an Ga atom dissolved interstitially in amorphous La2Si2O7 (mean over cells' lowest sites) was studied in r²SCAN+rVV10 on r²SCAN geometries (remark: not checked against measurements; a learned potential made the glass), where its transition level above valence band (+3/+1) equals 2.81 eV and its transition level above valence band (+1/0) equals 3.83 eV.
A fluorine substitutional on oxygen complexed with a gallium vacancy (F_O–V_Ga) in monoclinic Ga2O3 (on the Ga site with 4 O neighbours at a mean 1.84 Å and the O site with 3 Ga neighbours at a mean 1.91 Å, net spin 1 μB at charge -1 and 0 μB at charge -2, in a metastable form at charge -2) was studied in DD-r²SCAN, where its mass-weighted displacement ΔQ between the charge states (-1/-2) equals 2.49 amu^½ Å and its largest displacement of an atom between the charge states (-1/-2) equals 0.19 Å.
Arsenic on the boron site complexed with a silicon substitutional on boron (As_B–Si_B) in cubic AsB (F-43m, No. 216) (charge -1, atom: Si with 5 As at 2.27 to 2.52 Å, part of the defect) was studied in r²SCAN ΔSCF (remark: such values missed their lab check; one k-point can split like atoms by about 0.3 eV; the frozen core may make Si's shifts 10 to 20% too large; less sure, as charge may have moved towards the hole), where its core-level Si 2p binding-energy shift (relative to Si on B's site at charge +1) equals -1.47 eV and its final-state (screening) part of the Si 2p shift (relative to Si on B's site at charge +1) equals -0.22 eV.
Within r2SCAN meta-GGA, the Ge dangling bond backed by Ge_2O, with added NH2, in the interface region of GeO2 on a Ge(001) substrate (0.8 Å into the Ge from interface 1) (remark: one site in one model; the site was built around H, so may be tight; a lower structure may be missing; the passivant also bonds to other atoms; its depth differs with its charge; not checked against measurements) is found to have a passivation reaction energy (negative if exothermic) exchanging atoms with N2 molecules and H2 molecules (Fermi level at mid-gap of Ge) of -1.81 eV and a passivation reaction energy (negative if exothermic) from NH3, releasing 1/2 H2 (Fermi level at mid-gap of Ge) of -0.82 eV.
The recoil ejection of P from the surface of (110) face of InP with no adsorbed species (kick 25° from the outward normal at a random open azimuth to the P atom, which has 3 P-In bonds to the surface and lies 0.01 Å below the highest atom, 1.47 nm² cell at 0 K, one trajectory after a recoil of 7.278 eV) was studied in r²SCAN molecular dynamics, where its rise of the P (at 109.46 fs) equals 3.51 Å.
An O atom (bonded to 2 In, 1 Ga and 1 Zn; 3.44 Å from the defect) at interstitial H (charge -1; as a hydroxyl; nearest metals Zn at 2.4 Å, Zn at 2.4 Å, Zn at 2.4 Å, Ga at 2.6 Å and In at 2.7 Å) in amorphous In-Ga-Zn-O (In:Ga:Zn = 5:1:6) was studied in r2SCAN meta-GGA (remark: such values missed their lab check; a learned potential made the glass; it may ionize in a larger cell; metals trap two of the electrons, and in HSE06 such forms are almost never as stable as charge +1; includes a lasting rearrangement of the glass; the sign means little, as η is near 1), where its quadrupole coupling C_Q of ¹⁷O equals -1.83 MHz and its field-gradient asymmetry η equals 0.98.
Within r²SCAN+rVV10, the etch step (*Ge)SiBr3 + HF(g) → *GeH + SiBr3F(g) (HF breaking the last Si-Ge back bond) on Ge(111), with one H on each top Ge atom (1.25 nm² cell) is found to have a length of the new Ge-H bond in the product of 1.54 Å.
Within RPBE ΔSCF on r²SCAN+rVV10 geometries, a surface Ir atom (bonded to 9 Ir, and to Cl of the adsorbate; 1.2 Å below the adsorbate-free surface's top heavy atom; one of 2 alike) beside intact adsorbed WOCl4 on Ir(111) surface with a 1/4 ML (2×2) oxygen overlayer in fcc hollow sites (coverage 0.98 per nm²) (remark: its lab check passed, but had no case like this; partly dissociated, with a bond stretched by over 18%; at best metastable, as a reacted form is lower; a bond of the surface opens) is found to have a core-level Ir 4f7/2 binding energy (from the Fermi level, calibrated to one measured line) of 60.53 eV and a core-level Ir 4f7/2 binding-energy shift (relative to the substrate's own line) of -0.27 eV.
the reaction Ti(CH3CH(CH3)O)2N* → Ti(CH3CH(CH3)O)N* + CH3CH(CH3)O* on N/Ti-terminated TiN(100) was studied in r²SCAN+rVV10//rev-vdW-DF2 (remark: this method puts whole depositions too far uphill), where its reaction energy (each species adsorbed separately) equals 1.43 eV.
Within ωB97M-V/SMD//B3LYP-D4, the aqueous cleavage of the Si-O bond of SiF-O at a corner of the prism Si6O9, on the edge between its two triangles, whose other corners bear H (a cluster model of SiO2) by acid hydrolysis with H3O⁺ (3 further explicit waters, etchant at 1 mol/L, associative path) (remark: this method missed its lab check; probably too high, as the hydronium must stay beside the bond) is found to have a Gibbs energy of the reactant complex relative to the separated reactants (25 °C) of 38.7 kJ/mol, a Gibbs energy of the first transition state relative to the separated reactants (Si-O forms, 25 °C) of 72.4 kJ/mol, a Gibbs energy of the first intermediate relative to the separated reactants (adduct, 25 °C) of 68.4 kJ/mol, a Gibbs energy of the second transition state relative to the separated reactants (Si-O forms, 25 °C) of 92.3 kJ/mol, a Gibbs energy of the second intermediate relative to the separated reactants (adduct, 25 °C) of 86.6 kJ/mol and a Gibbs energy of the third intermediate relative to the separated reactants (adduct, 25 °C) of 95.7 kJ/mol.
Within HSE06 ΔSCF on r²SCAN+rVV10 geometries, a C atom (in a molecule with no bond to the surface; bonded to 3 C and Ru; one of 3 alike) of intact adsorbed (2,4-dimethylpentadienyl)(ethylcyclopentadienyl)ruthenium on hydroxylated α-Al2O3 (0001) facet with bridge-bonded OH at a surface concentration of 15.3/nm² (coverage 0.73 per nm²) (remark: its lab check passed, but had no case like this) is found to have a core-level C 1s binding energy (from the vacuum level of the adsorbate-free surface, calibrated to one measured line) of 289.50 eV.
cubic SrTiO3 (Pm-3m) with Si on 12.5% of the Ti sites (2.1×10²¹ cm⁻³) (periodic array of neutral dopants, at the undoped r2SCAN lattice, no spin-orbit coupling) was studied in TASK on r²SCAN geometries (remark: not checked against measurements), where its shift on doping of the lowest level into which the conduction band edge splits equals 0.025 eV, its spectral weight of the lowest level into which the conduction band edge splits equals 70 %, its shift on doping of the second-lowest level into which the conduction band edge splits equals 0.309 eV and its spectral weight of the second-lowest level into which the conduction band edge splits equals 22 %.
Within r2SCAN meta-GGA, C substituting for Si at the coincidence interface of tetragonal MoSi2(110) with N-terminated TiN(111) (substituting for Si 2.0 Å from the interface plane, one solute atom per 0.71 nm², matched at 4:9 surface cells, rotated by 0.1°, TiN strained by 0.9% and 0.6%) (remark: not checked against measurements; an idealized interface, with no sites tried inside the TiN; the solute relaxes over 1 Å off that site) is found to have a segregation energy from a substitutional site in bulk MoSi2 (negative if bound) of -1.08 eV.
Within r²SCAN with half a core hole, an O atom (neighbours Ga at 1.89 Å (which has 5 O), Zn at 2.00 Å (4 O), In at 2.09 Å (6 O)) in amorphous In-Ga-Zn-O (In:Ga:Zn = 3:1:1) (defect-free, quenched sample 6, 1 eV broadening, energy scale calibrated to ZnO's measured peak) (remark: not checked against measurements; a learned potential made the glass) is found to have a peak cross-section of the O K-edge absorption (1st of 3 peaks) of 0.91 Mb, a peak cross-section of the O K-edge absorption (2nd of 3 peaks) of 1.04 Mb and a peak cross-section of the O K-edge absorption (3rd of 3 peaks) of 0.49 Mb.
A substitutional germanium impurity complexed with a carbon self-interstitial (Ge_C–C_i) in diamond (C) (charge +1, C1 but nearly Cs symmetry, atom: the defect's C, with 3 C as neighbours) was studied in r2SCAN meta-GGA, where its single-atom (Einstein) wavenumber (stiffest axis, with all other atoms held) equals 1456 cm-1, its single-atom (Einstein) wavenumber (middle axis, with all other atoms held) equals 1273 cm-1 and its single-atom (Einstein) wavenumber (softest axis, with all other atoms held) equals 743 cm-1.
Within G0W0@ωB97X-D3(BJ)//ωB97X-D3(BJ), gaseous InMe3(SMe2) (name: (dimethyl sulfide)trimethylindium) (remark: not checked against measurements) is found to have a binding energy of occupied level 2 (counted from the highest, with levels of like energy grouped) of 9.6 eV, a binding energy of occupied level 3 (counted from the highest, with levels of like energy grouped) of 11.8 eV, a binding energy of occupied level 4 (counted from the highest, with levels of like energy grouped) of 13.1 eV, a binding energy of occupied level 5 (counted from the highest, with levels of like energy grouped) of 13.6 eV, a binding energy of occupied level 6 (counted from the highest, with levels of like energy grouped) of 15.1 eV and a binding energy of occupied level 7 (counted from the highest, with levels of like energy grouped) of 15.4 eV.
Within LAK on r²SCAN geometries, an O atom (bonded to 2 In and 1 Ga; to 3 In and 1 Ga without the defect; 3.10 Å from the defect) at interstitial H (charge -1; as H on metal; nearest metals In at 1.8 Å, In at 2.1 Å, In at 2.8 Å, Ga at 3.1 Å and In at 3.2 Å) in amorphous In-Ga-Zn-O (In:Ga:Zn = 2:1:1) (remark: such values missed their lab check; a learned potential made the glass; usually not the lowest form at this charge) is found to have a quadrupole coupling C_Q of ¹⁷O of -4.08 MHz.
A Si dangling bond (backed by three Si, a centre of the Pb family) near the interface of Si(110)/SiO2 system (0.7 Å into the Si from interface 2, total charge 0, reaction: Si• + H2 → Si-H + H) was studied in HSE06 hybrid DFT (remark: one path at one site in one model; the bonds that change differ from those named; this method missed its lab check), where its reaction energy from separated reactants to separated products equals 1.17 eV.
Within r2SCAN meta-GGA, a carbon substitutional on oxygen complexed with a lithium interstitial (C_O–Li_i) in monoclinic HfO2 (charge -1, on the O site with 4 Hf at 2.14 to 2.25 Å) is found to have a Bader charge of O (one atom 4.2 Å from the defect's centre) of -1.30 e and a Bader charge of O (one atom 5.2 Å from the defect's centre) of -1.30 e.
K solute in Os (P63/mmc, No. 194) was studied in r2SCAN meta-GGA (remark: this method missed its lab check on differences between solutes), where its equilibrium activation energy of diffusion by vacancies, from its most stable site equals 4.90 eV.
Within GGA-PBEsol, the band of the antisymmetric Mo-N stretch of N bonded to two C and Mo (mixed with the symmetric N-C stretch of CH3 bonded to N; rock of CH3 bonded to N; one mode per cell) at the reacting site after the step O-Mo(NMe2)3* → O-MoH(NMe2)2* + MeN=CH2 (earlier: Mo(NMe2)4 binds at O-H and loses NMe2 as HNMe2) on α-cristobalite SiO2(101) surface with 4.9 single silanol groups per nm² (1.6 nm² cell) (remark: the product may have lower forms) is found to have a mean length of the stretching bonds of 1.897 Å.
An O atom (neighbours Zn at 2.01 Å (which has 5 O), In at 2.11 Å (5 O), In at 2.17 Å (6 O), In at 2.26 Å (6 O)) in amorphous In-Ga-Zn oxide (In:Ga:Zn = 3:2:1) (defect-free, quenched sample 6, 1 eV broadening, energy scale calibrated to ZnO's measured peak) was studied in r²SCAN with a full core hole (remark: not checked against measurements; a learned potential made the glass), where its peak cross-section of the O K-edge absorption (1st of 3 peaks) equals 0.72 Mb, its peak cross-section of the O K-edge absorption (2nd of 3 peaks) equals 0.92 Mb and its peak cross-section of the O K-edge absorption (3rd of 3 peaks) equals 0.43 Mb.
Within r2SCAN meta-GGA, an La atom dissolved interstitially in amorphous Ta4N5 (relaxed from the largest voids, mean over sites) (remark: this method missed its lab check; a learned potential made the glass; other atoms move most in some hops; an estimate, as the glass settled further at some sites; single hops understate the barrier to diffusion) is found to have a solution energy at the easiest hop's saddle (against bulk La) of 1.48 eV.
Within ωB97M-V/SMD//B3LYP-D4, the intermediate in the aqueous cleavage of the Si-O bond of Si(OH)3-OC(O)CH3 (a cluster model of deposited SiO2) by F⁻ (3 further explicit waters, etchant at 1 mol/L, associative path; at this point: adduct) is found to have a Si-O Wiberg bond order (bond to the leaving group) of 0.39, an intrinsic atomic orbital charge on the central Si of 1.91 e, an intrinsic atomic orbital charge on the leaving O of -0.66 e and a Si-F Wiberg bond order (new bond) of 0.51.